We ran DFT-r2SCAN on In₅Ir₂ in #15 and found that its density of states within about 0.4 eV of the Fermi level is 0.263 states/eV per atom, its shear modulus (Hill average) is 35.05 GPa, its Young's modulus (Hill average) is 94.51 GPa, its Poisson's ratio (Hill average) is 0.348, its longitudinal speed of sound in a polycrystal is 3.696 km/s and its transverse speed of sound in a polycrystal is 1.785 km/s. We ran optB86b-vdW on TiMo₂SiC₄ in #156 and found that its formation energy is 0.2 eV/atom. We ran DFT-PBEsol on AgCuAl2Te4 in I-4 and found that its formation energy is -0.3 eV/atom. When Pd₇Pt₃Fe₂ in #12 is calculated with SevenNet-l3i5 (machine-learned potential), the bulk modulus is 182 GPa. We ran DFT-HSE06 on AlCu₂Ti in #123 (remark: doubtful) and found that its elastic constant C12 is 76.60 GPa. We ran DFT-r2SCAN on Pb₃Ir₂RuSc₃ in #189 and found that its formation energy is -0.5 eV/atom. We ran DFT-r2SCAN on C54 TiSi₂ in #70 (under +2.25% shear between [100] and [001]) and found that its density of states within about 0.2 eV of the Fermi level is 0.345 states/eV per atom, its energy relative to the unstrained cell is 2.749 meV/atom and its shear stress is 2.716 GPa. We ran DFT-r2SCAN on ScSrS₂ in #166 and found that its calculated band gap is 0.0 eV. When Cd₅S₃Te₂ in #44 is calculated with Stillinger-Weber (force field), the shear modulus (Hill average) is 29.24 GPa, the Young's modulus (Hill average) is 73.82 GPa, the Poisson's ratio (Hill average) is 0.262, the longitudinal speed of sound in a polycrystal is 4.107 km/s, the transverse speed of sound in a polycrystal is 2.331 km/s and the elastic Debye temperature is 253.5 K. We ran PET-OMat-S (machine-learned potential) on MgPdBN in P4/nmm and found that its lowest optical phonon at the zone centre (negative if imaginary) is -169.5 cm⁻¹. When Fe13Ir3 in P4/mmm is calculated with DFT-r2SCAN, the lattice constant a is 5.849 Å, the lattice constant c is 5.826 Å, the density is 10.85 g/cm³ and the mean distance to the nearest neighbour is 2.515 Å. We ran DFT-PBEsol on Ni₇Ge in #187 (ε_biax = +2.4% in the (0001) plane) and found that its strain normal to the (0001) plane is -1.863 %. We ran DFT-PBEsol on W₂MoNaSe₃ in #11 and found that its volume is 21 Å³/atom. When ReTiTe₄ in #59 is calculated with DFT-HSE06, the calculated band gap is 0.0 eV. When Al₄As₃Sb in #160 is calculated with GFN1-xTB (tight binding), the volume is 23 Å³/atom. We ran DFT-PBEsol on Ag₂Mn₃Ir in #6 (ε_biax = -3% in the (001) plane) and found that its volume is 14 Å³/atom. When NbHfO₄ in #119 is calculated with DFT (LDA) (remark: doubtful: it includes the strain energy of another functional's geometry), the formation energy is -3.3 eV/atom. We ran DFT-r2SCAN on Ti2WC2 in P4/mbm and found that its volume is 11 Å³/atom. When GaInCu₂O₄ in #187 is calculated with AM05, the volume is 12 Å³/atom. We ran PBEsol+DMFT on Hf6CoSe2 in P-62m (+1.6% uniaxial strain along [1-100]) and found that its largest lasting moment of a d shell in the paramagnet is 0.099 μB, its largest instantaneous moment of a d shell is 1.438 μB and its mass enhancement of the quasiparticles is 1.045. When Sc₆PSb₅ in #12 (at the lattice parameters of Sc₆PAs₅) is calculated with DFT-HSE06, the calculated band gap is 0.0 eV. We ran DFT-HSE06 on NbTiSc₂Ge₂ in #115 (ε_biax = +3% in the (001) plane) and found that its calculated band gap is 0.0 eV. When C₄H₁₂Sb₁₀S₈ in #2 (pressure: 2 GPa) is calculated with HSE06+D3, the density is 4.051 g/cm³ and the mean distance to the nearest neighbour is 1.807 Å. We ran r2SCAN+D3(BJ) on C₈H₆S₂ in #14 (under +3.6% shear between [001] and [010]) (remark: without LO-TO splitting) and found that its highest zone-center phonon is 3247 cm-1.